Simulation summary

Calculations on the reaction O-H* + Si(nPr)(OMe)3 → O-Si(nPr)(OMe)2* + MeOH (Si(nPr)(OMe)3 = trimethoxy(propyl)silane) on amorphous SiO2 with a methylated surface, used as a model of SiOCH, having 2.8 Si-CH3 and 1.4 OH per square nanometer (1.45 nm² surface unit cell, gas-phase pressure of 10 Pa) with transition-state theory on rev-vdW-DF2//r²SCAN+rVV10 (remark: this method missed its lab check on sticking probabilities; one patch of a glass that a learned potential made; the saddle covers only part of the step; the slab may have a lower form) yield an Arrhenius activation energy for reaction from the adsorbed state (250 °C) of 1.15 eV, a log10(k/s⁻¹) from the adsorbed state at 250 °C of -0.4, a log10 of the rate constant of the reverse reaction in s⁻¹ at 250 °C of -1.2 and a log10 of the probability of reaction per gas-surface collision at 250 °C of -12.1.